monoclinic HfO<sub>2</sub>, Nb–Si complex (Nb<sub>Hf</sub>–Si<sub>Hf</sub>), charge -2, spin 1/2, about C1 symmetry, nucleus: O with 3 Hf at 2.07 to 2.15 Å, 6.22 Å from the atom with the most spin
functional: r2SCAN on HSE06 geometries
remark: may be spin-contaminated
¹⁷O NQCC: 0.86 MHz
local spin population from Voronoi analysis: -0.039 electrons

HfZrO<sub>4</sub> (Pc, No. 7), Al–N complex (Al<sub>Hf</sub>–N<sub>O</sub>), polar orthorhombic phase, Hf and Zr in alternate (001) planes, charge -1, spin 1/2, on the O site with 2 Hf and 1 Zr at a mean 2.11 Å, about C1 symmetry, nucleus: O with 1 Al at 1.99 Å, 1 Hf at 2.01 Å and 1 Zr at 2.14 Å, 2.64 Å from the atom with the most spin
functional: r2SCAN on HSE06 geometries
remark: this charge is never the stable one; the sign means little, as η is near 1
¹⁷O NQCC: -1.50 MHz

monoclinic ZrO<sub>2</sub>, N–Nb complex (N<sub>O</sub>–Nb<sub>Zr</sub>), charge +1, spin 1/2, on the O site with 3 Zr at a mean 2.09 Å, about C1 symmetry, nucleus: O with 1 Nb at 1.91 Å and 2 Zr at 2.18 to 2.26 Å, 2.66 Å from the atom with the most spin
functional: HSE
remark: this charge is never the stable one; the sign means little, as η is near 1
¹⁷O NQCC: -1.47 MHz
asymmetry parameter η: 0.91

corundum (Al<sub>2</sub>O<sub>3</sub>), Ge–N complex (Ge<sub>Al</sub>–N<sub>O</sub>), charge -1, spin 1/2, about C1 symmetry, nucleus: O with 3 Al at 1.82 to 1.98 Å and 1 Ge at 1.98 Å, 1.98 Å from the atom with the most spin, mean of 2 alike
functional: r2SCAN on HSE06 geometries
remark: this charge is never the stable one
¹⁷O NQCC: 2.16 MHz
local spin population from Voronoi analysis: 0.103 electrons